Calculated properties

Q: What does PET-OMAD-S+D3(BJ) (machine-learned potential) give for a nanosheet of As4Se4BrClI2 (ε_xx = +2.25%, other strain components zero, x ∥ shortest lattice vector)?
A: The total energy per atom referenced to zero strain is 2.523 meV/atom and the uniaxial stress (tension positive) is 1.185 N/m.

Task: estimate the vdW-DF-cx result for LiSbO2 (P4mm) (uniaxial strain ∥ [110]: +1.6%) (remark: doubtful: it relaxed to a cell whose proportions differ from the given one's by over 8%).
Answer: total energy per atom referenced to zero strain 2.118 meV/atom and uniaxial tensile stress (negative in compression) 2.980 GPa

Task: estimate the EAM (force field) result for WMo (Cmmm) (+3% biaxial strain in the (010) plane).
Answer: total energy per atom referenced to zero strain 41.21 meV/atom and average in-plane normal stress (+ tensile, − compressive) 13.10 GPa

Task: estimate the PET-MAD-S 1.6 (machine-learned potential) result for the tantalum niobium oxide TaNbO5 (P21/m) (ε_biax = -0.8% in the (001) plane).
Answer: total energy per atom referenced to zero strain 1.438 meV/atom and average in-plane normal stress (+ tensile, − compressive) -2.113 GPa

Q: What does rigid-ion Morse (force field) give for MgZnSn2O6 (R3) (+1.2% biaxial strain in the (0001) plane)?
A: The total energy per atom referenced to zero strain is 3.445 meV/atom and the average in-plane normal stress (+ tensile, − compressive) is 4.004 GPa.

Task: estimate the PBEsol result for HfO2 (P42/nmc) (+2% uniaxial strain along [001], other dimensions held).
Answer: total energy per atom referenced to zero strain 3.870 meV/atom and uniaxial tensile stress (negative in compression) 6.001 GPa

Q: What does SevenNet-0 (machine-learned potential) give for the tantalum niobium carbide TaNbC2 (P-6) (ε_biax = +1.5% in the (0001) plane)?
A: The total energy per atom referenced to zero strain is 7.245 meV/atom and the average in-plane normal stress (+ tensile, − compressive) is 6.264 GPa.

Q: What does PET-OMat-S (machine-learned potential) give for BST50 (P4/mmm) (uniaxial strain ∥ [001]: -0.5%)?
A: The total energy per atom referenced to zero strain is 0.256 meV/atom and the uniaxial tensile stress (negative in compression) is -1.257 GPa.

Q: What does PET-MAD-S 1.6 (machine-learned potential) give for the hafnium molybdenum nitride HfMo3N4 (P-3m1) (shear strain of +2.25% between the [1-100] and [0001] directions)?
A: The total energy per atom referenced to zero strain is 3.858 meV/atom and the shear stress is 5.248 GPa.

Task: estimate the MACE-MPA-0 (machine-learned potential) result for GaAlPSb (R3m) (-0.75% biaxial strain in the (0001) plane).
Answer: total energy per atom referenced to zero strain 1.093 meV/atom and average in-plane normal stress (+ tensile, − compressive) -0.943 GPa

Task: estimate the PBEsol result for PtS (P42/mmc) (+1% biaxial strain in the (100) plane).
Answer: total energy per atom referenced to zero strain 3.380 meV/atom and average in-plane normal stress (+ tensile, − compressive) 2.965 GPa

Task: estimate the SevenNet-0 (machine-learned potential) result for Mn3Fe3Ga2 (Amm2) (+3% biaxial strain in the (010) plane, other dimensions held).
Answer: total energy per atom referenced to zero strain 13.25 meV/atom and average in-plane normal stress (+ tensile, − compressive) 5.481 GPa